Calculated properties

We ran r2SCAN on RbNa2LiH4 (Cmcm) and found that its energy of formation is -0.31 eV per atom.
When AuIn$_{2}$S (R$\bar{3}$m, #166) is calculated with r2SCAN, the unscreened plasma energy of free electrons is 5.30 eV, the least unscreened plasma energy over polarisations is 5.17 eV, the lowest plasmon is 12.36 eV, the plasmonic quality −ε1/ε2 at 633 nm is 0.44, the sunlight absorbed by an opaque piece is 37 % and the daylight through a 10 nm film is 25 %.
We ran r2SCAN on MnPd$_{6}$Au$_{3}$ (Pbam, #55) and found that its nearest neighbours (Mn–Pd) is 2.71 Å and its nearest neighbours (Pd–Au) is 2.75 Å.
When CsK$_{2}$Cu$_{2}$F$_{7}$ (I4/mmm, #139) is calculated with r2SCAN, the net moment is 0.00 μB per atom.